Computed values

We ran LDA+U on orthorhombic TiRuTaVO$_{8}$ (Imm2) (remark: doubtful: it includes the strain energy of another functional's geometry) and found that its energy of mixing from Ti2TaVO8 and Ru2TaVO8 in the Imm2 structure is 61.40 meV/atom.